Computed values

Mg3FeAlGeO8 (R3m); r²SCAN+U; net magnetization: 0.00 Bohr magnetons per atom
rhodium diphosphide (Pbca); DFT-r2SCAN; net magnetization: 0.00 Bohr magnetons per atom
MnP-type PtGe (Pnma); DFT-r2SCAN; net magnetization: 0.00 Bohr magnetons per atom
dilithium peroxide (Pbca); DFT-r2SCAN; net magnetization: 0.00 Bohr magnetons per atom
MgZn2O3 (Imm2); DFT-r2SCAN; net magnetization: 0.00 Bohr magnetons per atom
Pt2Bi3Sb (R-3); DFT-r2SCAN; net magnetization: 0.00 Bohr magnetons per atom
SrCaCo2N2 (P-4m2); DFT-r2SCAN; net magnetization: 0.00 Bohr magnetons per atom
barium calcium tungsten oxide (I4/m); r²SCAN+U; net magnetization: 0.00 Bohr magnetons per atom
Be5GeAs2Se4 (P-4m2); r²SCAN+rVV10; net magnetization: 0.00 Bohr magnetons per atom
MgNb2Co3Sb3 (Imm2); DFT-r2SCAN; net magnetization: 0.00 Bohr magnetons per atom
BeCP2 (I-42d); r²SCAN+rVV10; net magnetization: 0.00 Bohr magnetons per atom
Gd3Ni2TaO9 (P21/c); r²SCAN+U (remark: the magnetic order is undecided); net magnetization: 0.00 Bohr magnetons per atom